Computed values

crystal & theory & remark & formation energy relative to Zn(s), CH4(g), NH3(g) and H2(g) [eV] \\
\hline
Zn(N(CH3)2) adsorbed on Mo(110) & RPBE//rev-vdW-DF2 & the same calculation in rev-vdW-DF2 missed its lab check & 1.84 \\